Calculated properties

We ran harmonic transition-state theory on r2SCAN+rVV10//rev-vdW-DF2 on the elementary step MoO(NH₂)Cl* → MoO(NH₂)* + Cl* on β-Mo₂N(001) (Mo/N termination) (remark: the same calculation in rev-vdW-DF2 missed its lab check on barriers) and found that its log10 kf(200 °C) in s⁻¹ is 12.1, its log10 kf(300 °C) in s⁻¹ is 12.2, its log10 kf(400 °C) in s⁻¹ is 12.3 and its log10 of the reverse rate coefficient in s⁻¹ per surface site at 300 °C, for unit coverages of the reacting species is 10.3. When an O atom (bonded to 2 In and 1 Ga; 3.96 Å from the defect) at an O vacancy holding one H (charge -1; as H on metal; the missing O was bonded to 2 In and 1 Ga; nearest metals Ga at 1.6 Å, In at 1.9 Å, In at 2.3 Å, In at 3.2 Å and Zn at 3.3 Å) in amorphous 1:2:1 indium-gallium-zinc oxide is calculated with HSE06 on r2SCAN geometries (remark: such values missed their lab check; a learned potential made the glass; metals trap two of the electrons, and in HSE06 such forms are almost never as stable as charge +1), the ¹⁷O C_Q is 5.81 MHz. We ran ωB97M-V/C-PCM//B3LYP-D4 on the aqueous cleavage of the Al-N bond of Al(OH)2(H2O)-NHAl(OH)2(H2O) (a cluster model of AlN) by water (3 further explicit waters, in pure water, hydrolysis) (remark: this method missed its lab check; the metal has fewer neighbors than in many solids, so may react far more easily than its film; the metal may hold too few waters; ωB97M-V's barriers on metals are below measured ones; forms with a further bridge, which can be much lower, were left out) and found that its free energy of activation ΔG_act (25 °C, max. rise from reactants or any prior minimum) is 58.1 kJ/mol and its log10(k_Eyring/s⁻¹) per bond at 25 °C in pure water is 2.6. When a Cl atom (bonded to Si, and to Ir of the surface; Cl-Si 2.18 Å, Cl-surface Ir 2.49 Å) of intact adsorbed SiHCl3 on bare Ir(111) surface (at a coverage of 0.98/nm²) is calculated with RPBE ΔSCF on r2SCAN+rVV10 geometries (remark: not checked against measurements; partly dissociated, with a bond stretched by over 18%; at best metastable, as a reacted form is lower), the Cl 2p3/2 core-level shift (CLS) from Cl bound to Si in gas-phase SiHCl₃ after conversion to the vacuum scale by adding the adsorbate-free surface's work function is -2.19 eV. We ran DFT-r2SCAN on zinc blende GaN with Er on 8.33% of the cation sites (stress-free, one quasi-random Ga44Er4N48 cell) (remark: not checked against measurements) and found that its energy relative to the wurtzite phase is 25.1 meV per formula unit. When the F-B pair (F_O–B_Si) in low quartz (silicon(IV) oxide) (charge -1, spin 1/2, about C1 symmetry, nucleus: B with 3 O at 1.43 to 1.44 Å and 1 F at 1.48 Å, part of the defect, 3.45 Å from the atom with the most spin) is calculated with DFT-HSE06 (remark: this charge is never the stable one; in a test radical the isotropic part was over 25% off the all-electron value), the isotropic component of the boron-11 hyperfine interaction is 4.90 MHz and the ¹¹B anisotropic hyperfine constant b (A∥ = a + 2b) is 1.48 MHz. We ran harmonic transition-state theory on rev-vdW-DF2 on the reaction CuI* + Al* → AlI* + Cu* on Al-terminated θ-CuAl2(001) (remark: this method missed its lab check on barriers; the saddle is only one stage's, and another may be higher; a lower minimum lies just before the saddle; DFT didn't follow the whole path) and found that its log10 of the forward rate constant in s⁻¹ at 200 °C, per site at unit coverages is 8.2, its log10 of the forward rate constant in s⁻¹ at 300 °C, per site at unit coverages is 9.1 and its log10 of the forward rate constant in s⁻¹ at 400 °C, per site at unit coverages is 9.7. We ran r2SCAN+rVV10 on AlN (wurtzite), Sc content 25% of cation sites ((0001) thin film under +2% biaxial strain, one quasirandom Al₃₆Sc₁₂N₄₈ supercell) and found that its effective coordination number around Al is 4.0, its mean bond length at Al sites is 1.916 Å, its effective coordination number around Sc is 4.0, its mean bond length at Sc sites is 2.095 Å, its effective coordination number around N is 3.8 and its mean bond length at N sites is 1.946 Å. When Ge–Si bond oxidation by aqueous HO₂⁻ in the Ge(OSiH₃)₂(SiH₃)-SiH₃ cluster model of native-oxide-covered SiGe (explicit solvation by 3 extra waters, 1 molar etchant, oxidation in more than one elementary step) is calculated with ωB97M-V/SMD//B3LYP-D4 (remark: this method missed its lab check; the change with temperature is unreliable; ωB97M-V's barriers for Ge and SiGe are far above those from measured etch rates), the free energy of activation ΔG_act (80 °C, max. rise from reactants or any prior minimum) is 38.4 kJ/mol and the log10 k (Eyring, per bond, k in s⁻¹, 80 °C, 1 M etchant) is 7.2. When neodymium-doped HfO₂, monoclinic P21/c polymorph, 6.25% cation-site substitution, 1.56% of O sites vacant as compensation (epitaxially strained to the (111) plane of the polar phase at +2% biaxial strain, in its own lowest-energy orientation, single Hf₃₀Nd₂O₆₃ SQS) is calculated with r2SCAN+rVV10, the average transverse effective charge Z*T of Nd is 4.14 e, the average transverse effective charge Z*T of Hf is 5.13 e and the average transverse effective charge Z*T of O is -2.58 e. We ran DFT (LDA) on polar Pca2₁ ZrO₂ containing La on 12.5% of cation sites together with compensating O-site vacancies on 3.12% of O sites ((001) film, +2% biaxial strain, Zr₂₈La₄O₆₂ SQS cell, single domain, axis 1 = long axis, axis 3 ∥ P (fluorite reference)) (remark: not checked against measurements; the polar phase is strongly distorted) and found that its piezoelectric coefficient e33 is -0.56 C m⁻², its piezoelectric coefficient e31 is -0.70 C m⁻², its piezoelectric coefficient e32 is -1.06 C m⁻², its piezoelectric coefficient e15 is 0.04 C m⁻² and its piezoelectric coefficient e24 is 0.86 C m⁻². In experiments on Mo (Im-3m), the work function is 4.6 eV (approximate value). We ran RPBE on rescaled PBEsol geometries on the (210) surface of Mo (space group Im-3m) (unreconstructed, vicinal to (110)) (remark: not checked against measurements) and found that its E_vac − EF is 3.92 eV. We ran LAK ΔSCF on r2SCAN geometries on a Ga atom (neighbours O at 1.92, 1.95, 1.97, 1.99, 2.10 and 2.32 Å; nearest metal Ga at 3.13 Å) in amorphous In-Ga oxide (In:Ga = 1:5) (defect-free, quenched sample 2) (remark: not checked against measurements; a learned potential made the glass) and found that its Ga 2p core-level binding energy shift relative to the Ga average in the defect-free film is 0.33 eV. We ran ωB97M-V/SMD//B3LYP-D4 on the Si–H bond-breaking reaction of the model silicon cluster Si(SiH₃)(OH)₂-H with HF₂⁻ in water (3 extra explicit H2O, [etchant] = 1 M, associative pathway) (remark: this method missed its lab check) and found that its electronic complexation energy (reactant complex minus separated reactants) is -50.7 kJ/mol, its electronic energy of transition state 1 (silicon–fluorine bond formation) referenced to the infinitely separated reactants is -13.1 kJ/mol, its Eel(adduct intermediate) − Eel(separated reactants) is -42.6 kJ/mol, its electronic energy of transition state 2, where the silicon–hydrogen bond breaks and hydrogen is transferred, relative to infinitely separated reactants is -8.2 kJ/mol and its ΔE_elec of the product complex vs. separated reactants is -126.6 kJ/mol. When Y_Hf at the 180° domain wall on (010) in polar orthorhombic Hf₀.₅Zr₀.₅O₂ (space group Pca2_1) (with the tetragonal pattern reversed and the polar layers in register, which is locally Pbca, cations ordered in planes that alternate along c, at +1% biaxial strain across the polar axis, charge -1, defect at (0, 0, 0) of the non-polar parent's cell, one defect per 53 Å² of wall) is calculated with r2SCAN+rVV10 (remark: not checked against measurements; uncorrected for its images' field, which can attract the wall), the binding energy of the defect to the domain wall, positive for attraction is 0.050 eV and the abs(E_domain 1 − E_domain 2) of the defect is 0.000 eV. We ran DFT-PBEsol on B3-type AlN with Nd at 25% cation-site occupancy (relaxed lattice parameters and positions (zero stress), one Al₃₆Nd₁₂N₄₈ SQS, no configurational averaging) (remark: not checked against measurements) and found that its energy relative to the wurtzite phase is 98.8 meV per formula unit.